Simulation summary

## Ni6ScO8 (Fm-3m)
r2SCAN results
magnetic moment per atom: 0.07 μ_B/atom

## orthorhombic lanthanum manganite
HSE06 (on a learned potential's structures, which DFT didn't relax again where its forces were small, with any size correction from that potential's own relaxations, and in HSE06's lattice) results
remark: here with no correction for the supercell's size
HSE06 migration barrier of interstitial Cu along the lowest-energy path: 1.23 eV

## CaPoO3 (R-3)
r2SCAN results
V/N: 15.4 Å^3/atom

## Na3VSe4 (I-42d)
HSE06 results
calculated electronic band gap: 1.86 eV